{"formula": "barium scandium aluminum oxide (Ba₆Sc₂Al₄O₁₅)", "sg": "P2/c", "xc": "r2SCAN", "max. phonon frequency [cm^-1]": 908, "maximum ω_LO(Γ) [cm^-1]": 907, "mean phonon frequency [cm^-1]": 335, "Debye temperature from the mean phonon frequency [K]": 642, "maximum phonon gap [cm^-1]": 81, "zero-point vibrational energy (ZPVE) [meV/atom]": 62.3}
{"formula": "Zn₂Si₂As₃P", "sg": "C2", "xc": "r2SCAN", "shortest Si–P bond length [Å]": 2.27, "shortest Si–As bond length [Å]": 2.36, "shortest Zn–P bond length [Å]": 2.37}
{"formula": "CoIrAsO₆", "sg": "P3̄1c", "case": "at 600 K", "xc": "r²SCAN+U", "median free path of the heat carriers [nm]": 21, "median group speed of heat-conducting phonon modes [km/s]": 3.1, "κ-weighted median phonon relaxation time [ps]": 6.4}
{"formula": "manganese gallium chromium oxide (Mn₂GaCrO₆)", "sg": "P1", "xc": "r²SCAN+U and HSE06", "remark": "signs depend on the cell's orientation", "piezoelectric constant d11 [pC/N]": 0.4, "piezoelectric constant d12 [pC/N]": -1.1, "piezoelectric constant d13 [pC/N]": 0.0, "piezoelectric constant d14 [pC/N]": 1.6, "piezoelectric constant d15 [pC/N]": -3.3, "piezoelectric constant d16 [pC/N]": 1.2}